Simulation summary

With a mean-field microkinetic model on optB88-vdW//rev-vdW-DF2 (worse than guessing on published processes), we obtain for thermal ALD of RuSi on Ru/Si-terminated CsCl-type RuSi(110) from Ru(chd)(CO)3, then SiCl4, then H2 (doses: 10 Pa for 2 s then 100 Pa for 10 s then 100 Pa for 10 s, with 5 s purges, chd: 1,3-cyclohexadiene) (remark: this model missed its lab check; growth from the precursor alone may be false; the model has no sink for the precursor's carbon, so any that stays limits growth; some by-products' volatility is assumed; no growth of RuSi; that may be false, as this functional puts deposition too far uphill) a net Ru growth per cycle (300 °C) of 0.097 atoms/nm² and a net Si growth per cycle (300 °C) of 0.14 atoms/nm².